YV(BO3)2 in R-3, temperature: 300
functional: Boltzmann equation in r2SCAN
remark: without scattering by spins
mean lattice thermal conductivity in r2SCAN at 300 K: 9 W/(m K)
lattice thermal conductivity in its worst direction at 300 K by the Boltzmann equation in r2SCAN: 8.18 W/(m K)
ratio of the best direction's lattice thermal conductivity to the worst's at 300 K by the Boltzmann equation in r2SCAN: 1.15

Ag1 Ge1 In1 Te4 in I-4, #82
functional: DFT (r2SCAN)
density: 5.53 g/cm³
energy above competing phases: 16 meV/atom
cohesive energy: 2.83 eV/atom

Ba1 O9 Si4(10-12) surface in P-6c2, #188
functional: DFT (r2SCAN)
surface energy: 1.22 J/m²

Mg6Pd3Sn in C2/c
functional: DFT (r2SCAN)
bulk modulus: 70 GPa